Calculated properties

formula	space group	functional	remark	formation energy [eV per atom]
SrMg5	F-43m	HSE06	doubtful: it includes the strain energy of another functional's geometry	0.0
NbAl	Cm	r²SCAN	-	-0.3
intermetallic LuPt₂Al₃	P6/mmm, No. 191	PBEsol	-	-1.0
antiperovskite Co₃InN	-	PBEsol	-	-0.1
Mg2ZnC3N6	C2/m	PBEsol	-	-0.5
AsCu₂In₄SbTe₄	C222, No. 21	HSE06	-	-0.4
NaTaSe₂ (sodium tantalum selenide)	P6̄m2, No. 187	PBEsol	-	-0.9
InAlO₂ (indium aluminum oxide)	P6₃/mmc, No. 194	RPA@r2SCAN	-	-2.4
Ag2SiSe3	Imm2	HSE06	-	-0.3
intermetallic Ta₅Ni	C2/m, No. 12	HSE06	-	0.0
Mg₂Cd₅Te₇ (magnesium cadmium telluride)	R3m, No. 160	SCAN+rVV10	doubtful: it includes the strain energy of another functional's geometry	-0.6
NaSrP (sodium strontium phosphide)	R3̄m, No. 166	MS2	doubtful: it includes the strain energy of another functional's geometry	-0.8
Zn2Ni3Si	R-3m	PET-OMat-S (machine-learned potential)	-	-0.3
intermetallic WRh₂Ni	I4/mmm, No. 139	RPA@PBEsol	doubtful: it includes the strain energy of another functional's geometry	-0.2
Co3ZnAl2	P4/mmm	r²SCAN	-	-0.3
intermetallic TiIrRhIn	I4̄m2, No. 119	PET-OMat-S (machine-learned potential)	-	-0.6